Simulation summary

an adlayer of acac on Ru(0001), 1.59 nm² cell, acac: acetylacetonate | RPBE//rev-vdW-DF2 (remark: not checked against measurements) | mean formation energy per adsorbate at 4.4 per nm², referenced to CH₄(g), H₂O(g) and H₂(g) 7.42 eV
layer of atomically adsorbed carbon on the (110) face of tetragonal MoSi₂ terminated by molybdenum and silicon, supercell area of 1.25 nm² | RPBE//rev-vdW-DF2 (remark: not checked against measurements; the surface itself rearranges; at best metastable in rev-vdW-DF2; may be far too high, as forms that rebuild the surface were set aside) | average formation energy per adsorbed species at 9.6 per square nanometre, relative to CH₄ and H₂ in the gas phase 2.85 eV
I/HfSi(210) (atomic adlayer, Si-terminated substrate, b < c < a), supercell area of 1.07 nm² | rev-vdW-DF2 (remark: not checked against measurements) | E_f per adsorbate at 6.5 nm⁻² (average, referenced to I2(g)) -1.65 eV | E_f per adsorbate at 7.5 nm⁻² (average, referenced to I2(g)) -1.42 eV
adlayer of SiH on the Si termination of MnP-type RhSi(011) in the b < a < c setting, supercell area of 1.58 nm² | optB88-vdW//rev-vdW-DF2 (remark: not checked against measurements; at best metastable in rev-vdW-DF2) | average formation energy per adsorbed species at 13.9 per square nanometre, relative to SiH₄ and H₂ in the gas phase -0.17 eV
Cl/δ-Ni₂Si(100), Ni-terminated, axes b < a < c, supercell area of 1.05 nm² | optB88-vdW//rev-vdW-DF2 (remark: not checked against measurements; the surface itself rearranges; at best metastable in rev-vdW-DF2) | E_f per adsorbate at 11.5 nm⁻² (average, referenced to Cl₂(g)) -1.35 eV | E_f per adsorbate at 12.4 nm⁻² (average, referenced to Cl₂(g)) -1.15 eV
C adatom layer on RhAl(110) terminated by both Al and Rh atoms, supercell area of 1.01 nm² | RPBE//rev-vdW-DF2 (remark: not checked against measurements; the surface itself rearranges; at best metastable in rev-vdW-DF2; lies above a mixture of thinner and denser layers in rev-vdW-DF2) | average formation energy per adsorbed species at 8.9 per square nanometre, relative to CH₄ and H₂ in the gas phase 3.76 eV
adlayer of atomic Si on Si-terminated tetragonal WSi2(112), supercell area of 1.24 nm² | rev-vdW-DF2 (remark: not checked against measurements; the surface itself rearranges; lies above a mixture of thinner and denser layers in rev-vdW-DF2) | average formation energy per adsorbed species at 9.6 per square nanometre, relative to SiH₄ and H₂ in the gas phase -0.02 eV
an adlayer of atomic F on Si-terminated NbSi2(10-12), 1.53 nm² cell | r2SCAN+rVV10//rev-vdW-DF2 (remark: not checked against measurements) | E_f per adsorbate at 0.7 nm⁻² (average, referenced to F₂(g)) -4.22 eV | E_f per adsorbate at 2.0 nm⁻² (average, referenced to F₂(g)) -4.24 eV
adsorbed SiH on the (111) surface of rhodium, supercell area of 1.01 nm² | r2SCAN+rVV10//rev-vdW-DF2 (remark: the slab's lower magnetic state isn't used) | average formation energy per adsorbed species at 1.0 per square nanometre, relative to SiH₄ and H₂ in the gas phase -2.01 eV | average formation energy per adsorbed species at 4.0 per square nanometre, relative to SiH₄ and H₂ in the gas phase -2.06 eV | average formation energy per adsorbed species at 6.0 per square nanometre, relative to SiH₄ and H₂ in the gas phase -2.07 eV | average formation energy per adsorbed species at 7.9 per square nanometre, relative to SiH₄ and H₂ in the gas phase -2.03 eV | average formation energy per adsorbed species at 9.9 per square nanometre, relative to SiH₄ and H₂ in the gas phase -1.90 eV | average formation energy per adsorbed species at 12.9 per square nanometre, relative to SiH₄ and H₂ in the gas phase -1.54 eV
an adlayer of atomic Cl on Si-terminated PtSi(011) (axes b < a < c), 1.58 nm² cell | r2SCAN+rVV10//rev-vdW-DF2 (remark: not checked against measurements) | E_f per adsorbate at 7.6 nm⁻² (average, referenced to Cl₂(g)) -2.19 eV
adsorbed BH on the (110) surface of molybdenum, supercell area of 1.12 nm² | r2SCAN+rVV10//rev-vdW-DF2 | average formation energy per adsorbed species at 0.9 per square nanometre, relative to BH₃ and H₂ in the gas phase -1.80 eV | average formation energy per adsorbed species at 5.3 per square nanometre, relative to BH₃ and H₂ in the gas phase -2.07 eV | average formation energy per adsorbed species at 8.0 per square nanometre, relative to BH₃ and H₂ in the gas phase -2.05 eV | average formation energy per adsorbed species at 10.7 per square nanometre, relative to BH₃ and H₂ in the gas phase -2.02 eV | average formation energy per adsorbed species at 14.3 per square nanometre, relative to BH₃ and H₂ in the gas phase -1.98 eV | average formation energy per adsorbed species at 16.9 per square nanometre, relative to BH₃ and H₂ in the gas phase -1.82 eV
layer of atomically adsorbed carbon on the Si termination of ZrSi₂(021) (axis convention c < a < b), supercell area of 0.92 nm² | RPBE//rev-vdW-DF2 (remark: not checked against measurements) | average formation energy per adsorbed species at 1.1 per square nanometre, relative to CH₄ and H₂ in the gas phase 1.67 eV | average formation energy per adsorbed species at 4.4 per square nanometre, relative to CH₄ and H₂ in the gas phase 2.07 eV
B adatom overlayer on Ni(111), supercell area of 0.85 nm² | rev-vdW-DF2 (remark: not checked against measurements; the surface itself rearranges; may be far too high, as forms that rebuild the surface were set aside; the thin slab's top layer has slid) | average formation energy per adsorbed species at 15.3 per square nanometre, relative to BH₃ and H₂ in the gas phase -1.26 eV
layer of adsorbed NH on Si/Ti-terminated C54-phase TiSi₂(131) (lattice parameters a < b < c), supercell area of 1.11 nm² | r2SCAN+rVV10//rev-vdW-DF2 (remark: not checked against measurements; the surface itself rearranges; at best metastable in rev-vdW-DF2; a forced packing, past saturation) | average formation energy per adsorbed species at 17.2 per square nanometre, relative to NH₃ and H₂ in the gas phase -0.29 eV
an adlayer of Me-amd on Al/Ni-terminated NiAl(110), 1.64 nm² cell, Me-amd: N,N'-dimethylacetamidinate | r2SCAN+rVV10//rev-vdW-DF2 (remark: not checked against measurements) | mean formation energy per adsorbate at 0.6 per nm², referenced to CH₄(g), NH₃(g) and H₂(g) 3.67 eV | mean formation energy per adsorbate at 1.2 per nm², referenced to CH₄(g), NH₃(g) and H₂(g) 3.69 eV | mean formation energy per adsorbate at 1.8 per nm², referenced to CH₄(g), NH₃(g) and H₂(g) 3.74 eV | mean formation energy per adsorbate at 2.4 per nm², referenced to CH₄(g), NH₃(g) and H₂(g) 3.76 eV | mean formation energy per adsorbate at 3.0 per nm², referenced to CH₄(g), NH₃(g) and H₂(g) 3.81 eV | mean formation energy per adsorbate at 3.7 per nm², referenced to CH₄(g), NH₃(g) and H₂(g) 3.91 eV
an adlayer of EtCp on Co(0001), 1.33 nm² cell | RPBE//rev-vdW-DF2 (remark: not checked against measurements) | average formation energy per adsorbed species at 0.8 per square nanometre, relative to CH₄ and H₂ in the gas phase 7.96 eV | average formation energy per adsorbed species at 1.5 per square nanometre, relative to CH₄ and H₂ in the gas phase 8.10 eV | average formation energy per adsorbed species at 2.3 per square nanometre, relative to CH₄ and H₂ in the gas phase 8.15 eV | average formation energy per adsorbed species at 3.0 per square nanometre, relative to CH₄ and H₂ in the gas phase 8.56 eV | average formation energy per adsorbed species at 3.8 per square nanometre, relative to CH₄ and H₂ in the gas phase 8.99 eV
C adatom overlayer on Ir(111), supercell area of 1.03 nm² | rev-vdW-DF2 | average formation energy per adsorbed species at 11.6 per square nanometre, relative to CH₄ and H₂ in the gas phase 2.55 eV | average formation energy per adsorbed species at 12.6 per square nanometre, relative to CH₄ and H₂ in the gas phase 2.70 eV
adlayer of Cp on Ni/Si-terminated NiSi(010) (axes b < a < c), supercell area of 1.73 nm² | r2SCAN+rVV10//rev-vdW-DF2 (remark: not checked against measurements) | average formation energy per adsorbed species at 0.6 per square nanometre, relative to CH₄ and H₂ in the gas phase 4.58 eV | average formation energy per adsorbed species at 1.2 per square nanometre, relative to CH₄ and H₂ in the gas phase 4.69 eV | average formation energy per adsorbed species at 1.7 per square nanometre, relative to CH₄ and H₂ in the gas phase 4.77 eV | average formation energy per adsorbed species at 2.3 per square nanometre, relative to CH₄ and H₂ in the gas phase 4.95 eV | average formation energy per adsorbed species at 2.9 per square nanometre, relative to CH₄ and H₂ in the gas phase 5.18 eV | average formation energy per adsorbed species at 3.5 per square nanometre, relative to CH₄ and H₂ in the gas phase 5.47 eV
adsorbed C₂H₅ on the (111) surface of copper, supercell area of 0.9 nm² | rev-vdW-DF2 | average formation energy per adsorbed species at 7.8 per square nanometre, relative to CH₄ and H₂ in the gas phase 1.86 eV | average formation energy per adsorbed species at 8.9 per square nanometre, relative to CH₄ and H₂ in the gas phase 2.14 eV | average formation energy per adsorbed species at 10.0 per square nanometre, relative to CH₄ and H₂ in the gas phase 2.33 eV
NH-covered Si-terminated Mo₅Si₃(110), supercell area of 1.01 nm² | optB88-vdW//rev-vdW-DF2 (remark: not checked against measurements) | average formation energy per adsorbed species at 1.0 per square nanometre, relative to NH₃ and H₂ in the gas phase -0.94 eV | average formation energy per adsorbed species at 4.0 per square nanometre, relative to NH₃ and H₂ in the gas phase -0.76 eV | average formation energy per adsorbed species at 6.0 per square nanometre, relative to NH₃ and H₂ in the gas phase -0.67 eV | average formation energy per adsorbed species at 8.0 per square nanometre, relative to NH₃ and H₂ in the gas phase -0.64 eV | average formation energy per adsorbed species at 9.9 per square nanometre, relative to NH₃ and H₂ in the gas phase -0.54 eV
(0001) facet of Ti₅Si₃, Si/Ti-terminated, with adsorbed N(CH₃)₂, supercell area of 1.44 nm² | RPBE//rev-vdW-DF2 (remark: not checked against measurements; its magnetic state may differ from rev-vdW-DF2's; the program warned about an electronic state) | mean formation energy per adsorbate at 0.7 per nm², referenced to CH₄(g), NH₃(g) and H₂(g) 1.64 eV | mean formation energy per adsorbate at 1.4 per nm², referenced to CH₄(g), NH₃(g) and H₂(g) 1.65 eV | mean formation energy per adsorbate at 2.1 per nm², referenced to CH₄(g), NH₃(g) and H₂(g) 1.72 eV | mean formation energy per adsorbate at 2.8 per nm², referenced to CH₄(g), NH₃(g) and H₂(g) 1.85 eV | mean formation energy per adsorbate at 3.5 per nm², referenced to CH₄(g), NH₃(g) and H₂(g) 1.97 eV | mean formation energy per adsorbate at 5.6 per nm², referenced to CH₄(g), NH₃(g) and H₂(g) 2.64 eV
C₂H₅-covered Al-terminated Al₃Ta(110), supercell area of 1.4 nm² | RPBE//rev-vdW-DF2 (remark: not checked against measurements) | average formation energy per adsorbed species at 6.5 per square nanometre, relative to CH₄ and H₂ in the gas phase 2.02 eV | average formation energy per adsorbed species at 7.2 per square nanometre, relative to CH₄ and H₂ in the gas phase 2.26 eV
adlayer of Me-amd on Al-terminated RuAl(100), 1.61 nm² cell, Me-amd: N,N'-dimethylacetamidinate | optB88-vdW//rev-vdW-DF2 (remark: not checked against measurements; at best metastable in rev-vdW-DF2; a forced packing, past saturation) | mean formation energy per adsorbate at 5.0 per nm², referenced to CH₄(g), NH₃(g) and H₂(g) 3.46 eV
an adlayer of CHC on Al-terminated Al3Ti(110), 1.4 nm² cell | optB88-vdW//rev-vdW-DF2 (remark: not checked against measurements; the surface itself rearranges; at best metastable in rev-vdW-DF2; may be far too high, as forms that rebuild the surface were set aside) | average formation energy per adsorbed species at 12.9 per square nanometre, relative to CH₄ and H₂ in the gas phase 3.40 eV